Ba₃In₂O₆ [No. 139] (ε_biax = -2.4% in the (001) plane) was studied in vdW-DF2, where its extinction coefficient at 589 nm equals 0.149, its refractive index at 193 nm equals 1.833 and its extinction coefficient at 193 nm equals 1.075. Within TPSS, Sc3SnN2 [P63/mmc] (at 6 GPa) (remark: doubtful) is found to have an extinction coefficient at 589 nm of 3.120. B₄N₂AsSb [No. 115] was studied in GGA-PBEsol, where its extinction coefficient at 589 nm equals 0.461, its refractive index at 193 nm equals 2.705 and its extinction coefficient at 193 nm equals 2.188. Within HSE, Li₄CdN₂ [No. 12] (ε_biax = -1.2% in the (0001) plane) (remark: doubtful) is found to have an extinction coefficient at 589 nm of 0.000. SnAsS₃ [No. 12] was studied in B3PW91 (remark: doubtful), where its extinction coefficient at 589 nm equals 0.000 and its refractive index at 193 nm equals 1.752. Nb₂VSi₂ [No. 127] was studied in r²SCAN (remark: doubtful: two programs disagree under PBEsol), where its extinction coefficient at 589 nm equals 3.028. In₅GaAs₃Sb₃ [No. 25] (+1.5% (100) biaxial strain, out-of-plane dimension fixed) was studied in GGA-PBEsol (remark: doubtful), where its extinction coefficient at 589 nm equals 1.734. Cd₃PbS₃Se [No. 123] (with the lattice vectors of Cd₃HgS₃Se) was studied in GGA-PBEsol (remark: doubtful), where its extinction coefficient at 589 nm equals 1.204. Pb3CdSe4 [Amm2] (at 3 GPa) was studied in r2SCAN+rVV10 (remark: doubtful), where its extinction coefficient at 589 nm equals 1.727. Hf2MoS6 [R-3] (at 2 GPa) was studied in rev-vdW-DF2 (remark: doubtful), where its extinction coefficient at 589 nm equals 2.190. W3CrO12 [I4mm] was studied in r²SCAN (remark: doubtful), where its extinction coefficient at 589 nm equals 0.898. Within GGA-PBEsol, Ru₂BiO₆ [No. 162] (ε_biax = +3% in the (0001) plane) (remark: doubtful: two programs disagree under PBEsol) is found to have an extinction coefficient at 589 nm of 0.799.